DFT results

[DFT-PBEsol] Nb2HfSi6 (C222), on the lattice of Nb2VSi6: density of states within about 0.2 eV of the Fermi level = 0.217 states/eV per atom
[DFT (LDA)] Si3C2Ge (Imm2), -1% biaxial strain in the (001) plane: density of states within about 0.2 eV of the Fermi level = 0.126 states/eV per atom
[PBE+D3(BJ)] Ga2Ag2SSe3 (No. 156): density of states within about 0.2 eV of the Fermi level = 0.667 states/eV per atom
[TPSS] Si4GeCSn2 (No. 8), +1.5% biaxial strain in the (001) plane, other dimensions held: density of states within about 0.2 eV of the Fermi level = 0.117 states/eV per atom, energy relative to the unstrained cell = 5.380 meV/atom, mean in-plane stress, positive in tension = 2.639 GPa
[RPBE] AlGaNAs (No. 156): density of states within about 0.2 eV of the Fermi level = 0.100 states/eV per atom
[PBE+U] ScRuBi2O6 (No. 123), at 8 GPa: density of states within about 0.2 eV of the Fermi level = 0.375 states/eV per atom, spin polarisation near the Fermi level = -30.77 %, largest spin moment on one atom = 0.858 μB
[DFT-PBE] nickel monoboride (NiB) (No. 194): density of states within about 0.2 eV of the Fermi level = 0.570 states/eV per atom, mean Fermi velocity = 3.808 10⁵ m/s
[DFT-PBEsol] NbCoNi2Al2 (Amm2): density of states within about 0.2 eV of the Fermi level = 0.571 states/eV per atom
[optB88-vdW] TiW3ZrC5 (No. 160), at 12 GPa: density of states within about 0.2 eV of the Fermi level = 0.430 states/eV per atom
[DFT (r2SCAN)] PbSi3 (R3m): density of states within about 0.2 eV of the Fermi level = 0.071 states/eV per atom
[optB88-vdW] SnBaCSe (No. 160), at 2 GPa (remark: doubtful): density of states within about 0.2 eV of the Fermi level = 0.347 states/eV per atom
[optB88-vdW] Ge2SeCTe5 (P3m1) (remark: doubtful): density of states within about 0.2 eV of the Fermi level = 0.189 states/eV per atom